crystal  space group  system  functional  remark  result
reaction Rh(hfac)(CO)2(g) + 5/3 O3(g) → Rh(s) + 5/2 CF2O(g) + 2 CO2(g) + 5/2 CO(g) + HF(g)  -  hfac: hexafluoroacetylacetonate  rev-vdW-DF2  this method missed its lab check, putting depositions too far uphill  electronic reaction energy ΔE$_r$ -10.66 eV; ΔG$_{rxn}$ (200 °C, each gas at 1 bar) -14.78 eV; ΔG$_{rxn}$ (300 °C, each gas at 1 bar) -15.59 eV; ΔG$_{rxn}$ (400 °C, each gas at 1 bar) -16.39 eV
Ta$_2$O$_5$ (amorphous)  -  reaction Ta-O + HBr → Ta-Br + H-O of one molecule with one Ta-O bond, before reaction, molecule next to a 1.93 Å scissile bond chosen as representative, where the attacked tantalum has 5 O ligands and the leaving oxygen binds 2 Ta at 135° to the bond  r²SCAN+rVV10  a learned potential made the glass; other bonds change too  Bader effective charge of the Ta being attacked 2.90 e; Bader charge q(O) of the leaving atom -1.20 e; net Bader charge on the reacting molecule's Br -0.12 e; atoms-in-molecules (AIM) net charge of the transferred hydrogen 0.19 e
cubic Y$_2$O$_3$  Ia$\bar{3}$, no. 206  N atom occupying an O lattice site paired with an Al atom occupying an Y lattice site, charge -1, C1 symmetry, atom: the defect's Al, with 3 O and 1 N as neighbours  r2SCAN meta-GGA  -  highest local vibrational mode (LVM) frequency with only this atom allowed to move 424 cm^-1; single-atom vibrational frequency along the axis of intermediate stiffness with all other atoms frozen 393 cm^-1; single-atom vibrational frequency in the softest direction with all other atoms frozen 369 cm^-1
oxidative addition reaction PtCl2(CO) + HF → PtHCl2F(CO) in the gas phase  -  -  ωB97X-D3(BJ)  a species has a lower, rearranged form  separation in the product of the fluorine and hydrogen atoms whose bond was cleaved 2.57 angstrom; F-H Mayer BO (cleaved bond, product) 0.03; interatomic distance R(Pt-F) of the newly created bond in the product 1.90 angstrom; Pt–F Mayer bond order in the product (new bond) 0.71; interatomic distance R(Pt-H) of the newly created bond in the product 1.50 angstrom; Pt–H Mayer bond order in the product (new bond) 0.91
zinc-blende InP  F-43m  Cu on In's site  HSE06 hybrid DFT  this method missed its lab check on levels  luminescence band width at 300 K for capture of an electron by the defect with charge -1 0.21 eV
an O vacancy holding one H in amorphous In-Al oxide (In:Al = 2:1)  -  charge 0, with H bonded to Al at 1.77 Å, In at 1.87 Å, and 2.08 Å from the nearest O  r2SCAN meta-GGA  a learned potential made the glass  Bader atomic charge of H -0.58 e
N-doped Si$_3$Ge (P-4m2, 0.521% of Si sites substituted, 1.9×10²⁰ cm⁻³)  -  ordered alloy, neutral dopants repeated periodically, site with 4 Si neighbors, r2SCAN lattice constants of the undoped host, site symmetry m (C$_s$), SOC neglected  r2SCAN meta-GGA  not checked against measurements  energy shift on doping of the lowest component of the split valence band maximum in the majority-spin channel -0.022 eV; spectral weight w of the lowest-lying sublevel of the majority-spin valence-band edge 54 %; energy of the second-lowest majority-spin VBM-derived level relative to the undoped VBM 0.037 eV; spectral weight of the second-lowest-energy component of the split valence band maximum in the majority-spin channel 39 %
a-InZnO (In:Zn = 1:3)  -  H atom (of a hydroxyl; nearest O at 0.977 and 1.99 Å; its O has Zn at 1.94 Å (which has 4 O), Zn at 2.14 Å (5 O), In at 2.45 Å (4 O)) at interstitial H (charge -1; as a hydroxyl; nearest metals Zn at 2.4 Å, Zn at 2.9 Å, In at 2.9 Å, Zn at 2.9 Å and In at 3.0 Å)  r2SCAN meta-GGA  such values missed their lab check, which had only other elements; a learned potential made the glass; it may ionize in a larger cell; metals trap two of the electrons, and in HSE06 such forms are almost never as stable as charge +1; includes a lasting rearrangement of the glass  ²H QCC (C_Q) 0.264 MHz; asymmetry parameter η of the electric field gradient tensor 0.03
hydrogenated amorphous silicon carbide (SiC:H) with 42% H (modelled as Si40C44H60)  -  reaction Si-H + HBr → Si-Br + H2 of one molecule with one Si-H bond, at one 1.49 Å bond picked for a low transition state, with the attacked Si bonded to 1 H and 3 C, and the leaving H to 1 Si  r²SCAN+rVV10  this method missed its lab check on reaction energies; the glass is a bond-switching model  energy of reaction (referenced to the free gas and pristine glass, with the byproduct desorbed to the gas phase, negative when favorable) -0.72 eV
amorphous indium gallium zinc oxide with an atomic ratio of In:Ga:Zn = 2:3:1  -  Ga atom (bonded to 4 O at 1.82 to 1.86 Å), sample 4, generated by quenching, no defect introduced  LAK on r²SCAN geometries  such values missed their lab check; a learned potential made the glass  ⁷¹Ga quadrupole coupling constant (C_Q) -4.5 MHz
otherwise H-covered InN(0001)  -  reaction GaCl3(g) + NH2* → NH(GaCl2)* + HCl(g) (exchange with a surface group; the two bonds swap partners) at a surface In atom, H on three top atoms in four, a neighbouring In bears H, 1.30 nm² cell  rev-vdW-DF2//r²SCAN+rVV10  not checked against measurements; the surface rearranged as it relaxed  pre-reaction adsorption energy, negative when bound -2.03 eV
amorphous In-Ga-Zn oxide (In:Ga:Zn = 3:1:2)  -  O atom (neighbours Zn at 2.04 Å (which has 5 O), In at 2.10 Å (5 O), In at 2.18 Å (5 O), In at 2.28 Å (5 O); 2.36 Å from the defect) at an O vacancy (charge +2; the missing O was bonded to 4 In; nearest metals In at 2.3 Å, In at 2.4 Å, In at 2.5 Å, In at 2.6 Å and Ga at 3.5 Å)  LAK ΔSCF on r²SCAN geometries  not checked against measurements; a learned potential made the glass; without the cell's charged background, about 0.2 eV higher per unit of positive charge  O 1s binding energy relative to the average for oxygen in the defect-free film 0.51 eV
amorphous In-Ga-Zn oxide (In:Ga:Zn = 3:1:1)  -  O atom (bonded to 3 In; 2.92 Å from the defect) at interstitial H (charge -1; as a hydroxyl; nearest metals In at 2.7 Å, In at 2.7 Å, In at 2.7 Å, In at 2.8 Å and Ga at 3.1 Å)  HSE06 on r²SCAN geometries  such values missed their lab check; a learned potential made the glass; metals trap two of the electrons, and in HSE06 such forms are almost never as stable as charge +1; includes a lasting rearrangement of the glass  ¹⁷O quadrupole coupling constant (C_Q) 5.00 MHz
(2×1) Si$_{0.5}$Ge$_{0.5}$(100) with one hydrogen atom chemisorbed on each atom of the surface dimers  -  etch step (*Ge)(*Si)(*SiH)GeH + HF(g) → (*Si)(*SiH)GeHF + *GeH (HF breaking the Ge-Ge back bond), Ge bound before reaction to one H (1.54 Å), two Si (2.40 and 2.46 Å) and another Ge (2.44 Å), of which the 2.44 Å bond breaks, 1.22 nm² in-plane cell  HSE06-D3(BJ)//r²SCAN+rVV10  not checked against measurements; one random arrangement of the alloy  initial-state adsorption energy E$_{ad}$ (negative for binding) -0.19 eV; ΔE (separated reactants → product) 0.61 eV
gas-phase insertion TaH3Cp2 + SiF2 → TaH2(SiHF2)Cp2  -  -  PW6B95-D3(BJ)//ωB97X-D3(BJ)  the same calculation in ωB97M-V missed its lab check on transition metals' reaction enthalpies  heat of reaction ΔH at 298 K -208.3 kJ/mol
a-SiO$_2$ (4.1 OH/nm²)  -  band of the antisymmetric Si-Cl stretch of Cl bonded to Si (one mode per cell) at the reacting site after the step O-H* + Si(nPr)Cl3 → O-Si(nPr)Cl2* + HCl, slab model with a cell area of 1.5 nm²  r²SCAN+rVV10  one small patch, and a learned potential made the glass; the product may have lower forms  average bond length for the stretching mode 2.055 angstrom; bond-projected interatomic force constant in Cartesian coordinates 13.7 eV/Å²
a-Ga$_2$O$_3$  -  O atom (bonded to 3 Ga; 2.94 Å from the defect) at interstitial H (charge +1; as a hydroxyl; nearest metals Ga at 2.4 Å, Ga at 2.5 Å, Ga at 3.0 Å, Ga at 3.1 Å and Ga at 3.2 Å)  LAK on r²SCAN geometries  such values missed their lab check; a learned potential made the glass  ¹⁷O quadrupole coupling constant (C_Q) 5.22 MHz
HfSiO4  I41/amd  F on O's site next to N on O's site, charge 0  r2SCAN meta-GGA  such values missed their lab check, which had only other elements  Hf 4f binding energy shift relative to defect-free bulk in the initial-state approximation (single atom 2.0 Å from the defect centre) -0.28 eV; Hf 4f binding energy shift relative to defect-free bulk in the initial-state approximation (single atom 3.3 Å from the defect centre) -0.45 eV; Hf 4f binding energy shift relative to defect-free bulk in the initial-state approximation (single atom 3.4 Å from the defect centre) 0.28 eV
amorphous indium gallium zinc oxide with an atomic ratio of In:Ga:Zn = 1:3:2  -  O atom (bonded to 2 Ga and 1 Zn; 3.57 Å from the defect) at interstitial H (charge -1; as a hydroxyl; nearest metals Ga at 2.4 Å, Zn at 2.4 Å, In at 2.7 Å, Ga at 3.0 Å and Ga at 3.0 Å)  HSE06 on r²SCAN geometries  such values missed their lab check; a learned potential made the glass; metals trap two of the electrons, and in HSE06 such forms are almost never as stable as charge +1  ¹⁷O quadrupole coupling constant (C_Q) 4.71 MHz
ZrSi$_2$  Cmcm, no. 63  S interstitial migration, at the energy minimum S displaces one Si atom and sits on its lattice site  RPBE on rescaled r²SCAN geometries  not checked against measurements  classical migration barrier in the [100] direction (no zero-point correction) 0.99 eV; diffusion barrier along [100] with r2SCAN zero-point correction 0.98 eV
diamond:As (Fd-3m host, 0.781% As occupancy of the C sites, 1.4×10²¹ dopants per cm³)  -  periodically repeated neutral dopants, lattice constants fixed at the undoped r2SCAN values, no SOC  r2SCAN meta-GGA  not checked against measurements  E$_F$ − E$_C$ (rigid-band approximation, undoped host at the same electron concentration) 0.271 eV; D(E$_F$) for rigid bands of the pure host at matched electron density 7.9e+21 per eV per cm³
reaction [CH3][N]1[SiH]2[N]([CH3])[C]12[CH3]* → [CH3][N]1[Si]2[N]([CH3])[C]12[CH3]* + H* on Ni/Si-terminated NiSi(010) (axes b < a < c)  -  -  harmonic transition-state theory on RPBE//rev-vdW-DF2  a pose with a barely broken bond is lower; it probably has a faster way to split  log10(k$_f$/s⁻¹) at 200 °C 13.0; log10(k$_f$/s⁻¹) at 300 °C 13.1; log10(k$_f$/s⁻¹) at 400 °C 13.1
Al$_2$Cu  I4/mcm, no. 140  random substitution of aluminum by magnesium, 11.9 defects per 100 lattice sites, i.e. 18% of the Al sublattice, static lattice, directionally averaged  r²SCAN + Kubo-Greenwood on PBEsol geometries  -  residual electrical resistivity 21.3 μΩ cm; specific residual resistivity of the defects ρ$_0$/c 1.8 μΩ cm per % of sites
TiRu  Pm$\bar{3}$m, no. 221  Ga diffusing by the vacancy mechanism, occupying the Ti lattice site, associated with a missing Ti atom  PBEsol on r²SCAN geometries  the same calculation in r2SCAN missed its lab check; an upper bound  diffusion activation energy at constant vacancy concentration 2.90 eV